{"formula": "non-crystalline In-Zn oxide of metal composition In:Zn = 1:1", "case": "O atom (bonded to 4 Zn; 3.34 Å from the defect) at an O vacancy with one H 2.2 Å away (charge -1; as H on metal; the missing O was bonded to 2 In and 1 Zn; the metals nearest to the vacant site are Zn at 1.7 Å, In at 1.7 Å, In at 1.9 Å, Zn at 3.1 Å and Zn at 3.5 Å)", "xc": "HSE06 on r2SCAN geometries", "remark": "such values missed their lab check; a learned potential made the glass; it may ionize in a larger cell; metals trap two of the electrons, and in HSE06 such forms are almost never as stable as charge +1", "¹⁷O NMR quadrupolar coupling parameter C_Q [MHz]": 1.62}
{"formula": "amorphous In-Zn oxide (In:Zn = 2:1)", "case": "O atom (bonded to 4 In; 3.93 Å from the defect) at an O vacancy (charge +2; the missing O was bonded to 3 In; nearest metals In at 1.9 Å, In at 2.2 Å, In at 2.5 Å, In at 3.0 Å and In at 3.2 Å)", "xc": "LAK on r2SCAN geometries", "remark": "such values missed their lab check; a learned potential made the glass", "¹⁷O NMR quadrupolar coupling parameter C_Q [MHz]": 2.26}
{"formula": "amorphous multicomponent oxide with In, Ga and Zn cations in a mole ratio of 3:2:1", "case": "O atom (bonded to 3 Ga; 3.56 Å from the defect) at an O vacancy (charge 0; the missing O was bonded to 3 In; nearest metals In at 1.7 Å, In at 2.0 Å, In at 2.3 Å, Ga at 3.0 Å and Ga at 3.5 Å)", "xc": "LAK on r2SCAN geometries", "remark": "such values missed their lab check; a learned potential made the glass", "¹⁷O NMR quadrupolar coupling parameter C_Q [MHz]": 5.16}
{"formula": "amorphous Ga-Zn oxide (Ga:Zn = 1:1)", "case": "O atom (bonded to 2 Ga and 1 Zn; 3.25 Å from the defect) at interstitial H (charge +1; as a hydroxyl; nearest metals Ga at 2.3 Å, Ga at 2.3 Å, Zn at 2.4 Å, Ga at 2.7 Å and Zn at 3.0 Å)", "xc": "r2SCAN", "remark": "such values missed their lab check; a learned potential made the glass; includes a lasting rearrangement of the glass", "¹⁷O NMR quadrupolar coupling parameter C_Q [MHz]": 6.58, "η_Q": 0.22}